Calculated properties

When Hf2CN (110) (P4/nmm) (4.6 Å thick film) is calculated with r²SCAN+SOC (remark: doubtful: it includes the strain energy of another functional's geometry), the surface energy per unit area is 1.89 J/m².
We ran HSE06 hybrid DFT on carbon on the nitrogen site (next to 3 B) in AlB4N5 (Imm2) (1 out of 25) and found that its lattice parameter a is 2.654 Å, its b is 13.36 Å, its length of lattice vector c is 3.763 Å, its avg. dopant–NN distance (3 neighbors) is 1.592 Å and its change in average atomic volume is 0.692 %.
When Cu2InAlTe4 (I-42m) is calculated with HSE06 hybrid DFT, the calculated electronic band gap is 1.17 eV.
When Pd3Se (110) (I-4) (14.3 Å thick film) is calculated with HSE06 hybrid DFT (remark: doubtful: it includes the strain energy of another functional's geometry), the surface energy per unit area is 1.10 J/m².
We ran GGA-PBEsol on Hg4CdTe5 (100) (Imm2) (9.2 Å thick film) and found that its surface energy per unit area is 0.19 J/m².
When Sn2OFBr (110) (Cmme) (7.7 Å thick film) is calculated with GGA-PBEsol, the surface energy per unit area is 0.27 J/m².
We ran SevenNet-0+D3(BJ) (machine-learned potential) on As4O2SeS3 (Cm) and found that its E_f is -0.45 eV/atom.
We ran HSE06 hybrid DFT on Tl substituting for Al in MgTiIrAl (F-43m) (6.25% Tl) and found that its calculated largest energy gap near the Fermi level is 1.590 eV and its calculated E_gap (HOMO-LUMO) is 1.590 eV.
When bromine on the oxygen site in delafossite GaAgO2 (R-3m) (1 out of 14) is calculated with GGA-PBEsol, the substitutional energy is 3.92 eV.
We ran r2SCAN meta-GGA on AgPdLaMg (11-20) (R3m) (4.6 Å thick film) and found that its E_vac − E_F is 3.00 eV.
We ran GGA-PBEsol on ruthenium on the iron site (site 2 of 3) in NiCo3Fe4B4 (Amm2) (1 out of 12) and found that its density of states within about 0.4 eV of the Fermi energy is 0.933 states/eV per atom, its spin polarization P close to the Fermi level is -27.46 %, its total spin magnetic moment of the cell is 26.19 μB and its maximum local spin moment is 1.723 μB.
We ran r2SCAN meta-GGA on neutral antisite zinc on the arsenic sublattice (4-fold site) in ZnPd4Ba2As3 (P-4m2) (30-atom cell, chemical potentials of the pure elements) and found that its defect formation energy is 1.02 eV.